Computed values

crystal	symmetry	theory	result	measured
Ti5Ru3	#123	r2SCAN meta-GGA	density 7.535 g/cm³; mean distance to the nearest neighbour 2.643 Å; lattice constant a 3.071 Å; lattice constant c 12.67 Å; mean distance from the Ru site to its 8 nearest neighbours 2.648 Å	-
L11-ordered AuCu	-	r2SCAN meta-GGA	density 14.57 g/cm³; mean distance to the nearest neighbour 2.670 Å; lattice constant a 2.857 Å; lattice constant c 12.60 Å; shortest distance from Au to another atom 2.670 Å	AuCu (tetra-auricupride, P4/mmm): density 15.03 g/cm³
Sc2InN	#194	r2SCAN meta-GGA	density 5.298 g/cm³; mean distance to the nearest neighbour 2.461 Å; lattice constant a 3.269 Å; lattice constant c 14.82 Å; mean distance from the Sc site to its 3 nearest neighbours 2.237 Å	-
PtGaF6	#12	r2SCAN+rVV10	density 6.265 g/cm³; mean distance to the nearest neighbour 1.909 Å; lattice constant a 5.054 Å; lattice constant c 5.053 Å; β of the conventional cell 106.0 °; mean distance from the Ga site to its 6 nearest neighbours 1.910 Å	-